DFT results

Formula, Theory, Result
"interface of Ge with Ge0.5625Si0.4375, (001) orientation, at the in-plane lattice constant of Si0.25Ge0.75", HSE06+SOC, CBO (second layer relative to the first layer) -0.228 eV; VBO (first layer relative to the second layer) 0.378 eV; calculated band gap of the first layer 0.704 eV; calculated band gap of the second layer 0.855 eV
"interface of Sn0.09375Si0.90625 with Si, (110) orientation, at the in-plane lattice constant of Si0.75Ge0.25", HSE06+SOC, CBO (second layer relative to the first layer) 0.0303 eV; VBO (first layer relative to the second layer) 0.292 eV; calculated band gap of the second layer 1.05 eV